Computed values

At the r2SCAN level, monoclinic YWO4 (C2/c) shows a formation energy of -2.9 eV/atom.

At the r2SCAN level, Cd substituting for In in InAl3As4 (Pmm2) (1 in 4) shows a lattice constant a of 4.063 Å, a lattice constant b of 8.169 Å, a lattice constant c of 5.808 Å, a mean distance from the doped site to its 4 nearest neighbours of 2.615 Å and a change in volume per atom of -0.134 %.

At the r²SCAN+rVV10 level, orthorhombic CoGeTe (Pbca) shows a computed smallest direct gap of 0.344 eV. Experiment gives it a band gap of 0.6 eV (orthorhombic, approximate).

According to r2SCAN, rhombohedral Ba2SrCu3As3 (R32) has a transverse speed of sound in a polycrystal of 2.546 km/s and an elastic Debye temperature of 290.2 K.

At the BEEF-vdW level, Ca substituting for Cr in TiCr2 (Fd-3m) (1 in 16) (remark: doubtful: it includes the strain energy of another functional's geometry) shows a substitution energy of 5.1 eV.

At the PBEsol level, a (001)-oriented surface of orthorhombic Mg5TiIr6 (Immm) (slab thickness = 13.0 Å) shows a surface energy of 1.8 J/m2.

At the rVV10 level, a neutral vacancy on the Se sublattice in orthorhombic Ta3WS6Se2 (Imm2) (24-site supercell, all Δμ = 0 relative to the elemental phases) shows a formation energy of 2.0 eV.

According to HSE06, a Cs-for-Ba substitution in hexagonal BaAgBi (P6_3/mmc) (1-in-8 replacement) (remark: doubtful: it includes the strain energy of another functional's geometry) has a substitution energy of 2.0 eV.

At the r²SCAN+D3(BJ)+SOC level, monoclinic ordered RhAsTe0.5Se0.5 (P2_1) shows a volume of 19 Å³/atom.

According to GFN1-xTB (tight binding), trigonal TaW3S5Se3 (P3m1) has a density of states within about 0.4 eV of the Fermi level of 0.301 states/eV per atom.

According to MACE-MPA-0 (machine-learned potential), a (001)-oriented surface of tetragonal YRu4Sn6 (I-42m) (slab thickness = 14.7 Å) has a surface energy of 1.1 J/m2.

At the PBEsol+DMFT level, infinite-layer CaCuO2 shows a largest lasting moment of a d shell in the paramagnet of 0.223 μB and a largest instantaneous moment of a d shell of 0.789 μB.

According to r²SCAN+SOC, an I-for-S substitution in monoclinic Sc4PSe2S (P2/m) (1-in-4 replacement) (remark: doubtful: it includes the strain energy of another functional's geometry) has a substitution energy of 3.5 eV.

According to HSE06, a (100)-oriented surface of tetragonal CsNaPo (P4/nmm) (slab thickness = 10.7 Å) has a computed smallest direct gap of 2.106 eV.

At the LDA level, tetragonal Fe8Al (I4/mmm) shows a density of states within about 0.4 eV of the Fermi level of 1.065 states/eV per atom, a spin polarisation near the Fermi level of -3.87 % and a largest spin moment on one atom of 2.256 μB.

At the PBEsol level, ZrTiGe (P-62m) shows a lowest optical phonon at the zone centre (negative if imaginary) of 137.5 cm⁻¹.